Simulation summary

formula	system	functional	remark	common logarithm of the forward rate coefficient in s⁻¹, with zero-point correction, at 125 °C	common logarithm of the forward rate coefficient in s⁻¹, with zero-point correction, at 400 °C	log10 of the reverse-reaction rate per second with zero-point vibrational energy correction, 125 °C	log10 of the reverse-reaction rate per second with zero-point vibrational energy correction, 400 °C
regular Si-N bond near the interface of nitrided SiO2 on Si(001)	1.5 Å into the amorphous SiO2 from interface 1, total charge 0, reaction: Si-N + HF → Si-F + H-N	r2SCAN + transition-state theory with a kT/h prefactor	one path at one site in one model; may include a change elsewhere in the stack; not checked against measurements	4.7	8.3	-3.5	3.4
Si dangling bond with three Si back-bonds near the SiO2/Si0.75Ge0.25(001) interface, the Si0.75Ge0.25 strained to Si	0.8 Å into the Si0.75Ge0.25 from interface 2, total charge 0, reaction: Si-H + H′2 → Si-H′ + HH′	r2SCAN + transition-state theory with a kT/h prefactor	one path at one site in one model; the same calculation in HSE06 missed its lab check	-17.7	-4.9	-17.7	-4.9